Calculated properties

When the (110) surface of AlSb [F-43m] (13.2 Å film) is calculated with GGA-PBE, the avg. NN distance r_NN is 2.680 angstrom, the separation of the film's two opposite outermost atomic planes is 11.54 angstrom and the shortest interatomic distance is 2.662 angstrom.
We ran GGA-PBEsol on Pb_Al (site 3 of 3) in Al5BN6 [R3] (1 of 20 replaced) and found that its cell parameter a is 5.294 angstrom, its lattice parameter c is 14.63 angstrom, its average bond length at the dopant site (4 nearest neighbors) is 2.261 angstrom and its ΔV/V (per-atom volumes) is 2.692 %.
When neutral N_C in Ti2CN [Pmmn] (32-atom supercell) is calculated with GGA-PBEsol, the electronic DOS in a window of about ±0.4 eV centered on the Fermi energy is 0.305 states/eV per atom.
When the (010) surface of RbKCu2O4 [Amm2] (4.7 Å thick film) is calculated with GGA-PBEsol, the avg. NN distance r_NN is 2.005 angstrom, the separation of the film's two opposite outermost atomic planes is 3.136 angstrom and the shortest interatomic distance is 1.814 angstrom.